First-principles data

compound & theory & remark & harmonic-oscillator adsorption free energy at 10 Pa, 200 °C [eV] & harmonic-oscillator adsorption free energy at 10 Pa, 300 °C [eV] & harmonic-oscillator adsorption free energy at 10 Pa, 400 °C [eV] \\
\hline
Al-terminated NiAl(100) slab carrying adsorbed Al(N(CH$_3$)$_2$)Cl$_2$ & optB88-vdW//rev-vdW-DF2 & the same calculation in rev-vdW-DF2 missed its lab check on binding energies & -1.74 & -1.45 & -1.17 \\
CH2CCHCHCHCCH adsorbed on Rh(100) & optB88-vdW//rev-vdW-DF2 & the same calculation in rev-vdW-DF2 missed its lab check on binding energies & -4.57 & -4.21 & -3.85 \\
AlCpI2 adsorbed on Al/Cu-terminated θ-CuAl2(101) & optB88-vdW//rev-vdW-DF2 & the same calculation in rev-vdW-DF2 missed its lab check on binding energies & -0.69 & -0.42 & -0.15 \\
CH$_3$C(O)CHCCH$_2$ on the Al/Cu-terminated η2-CuAl(001) surface, with a the longest and b the shortest cell axis & RPBE//rev-vdW-DF2 & the same calculation in rev-vdW-DF2 missed its lab check on binding energies & -0.58 & -0.27 & 0.03 \\
ring adsorbate cyclo[CH$_2$CH$_2$CH$_2$CH$_2$CH$_2$CH$_2$] on MoSi$_2$(110), tetragonal, Mo/Si-terminated & rev-vdW-DF2 & this method missed its lab check on binding energies & 0.47 & 0.70 & 0.93 \\
CH$_3$CCH* on Al-terminated Ni$_2$Al$_3$(10$\bar{1}$1) & r2SCAN+rVV10//rev-vdW-DF2 & the same calculation in rev-vdW-DF2 missed its lab check on binding energies & -1.49 & -1.21 & -0.94 \\
NH3 adsorbed on Ir(100) & RPBE//rev-vdW-DF2 & the same calculation in rev-vdW-DF2 missed its lab check on binding energies & 0.28 & 0.50 & 0.71 \\
SiF$_3$CH$_3$/ZrSi$_2$(021) (c < a < b setting, Si-terminated) & r2SCAN+rVV10//rev-vdW-DF2 & the same calculation in rev-vdW-DF2 missed its lab check on binding energies & 0.81 & 1.03 & 1.25 \\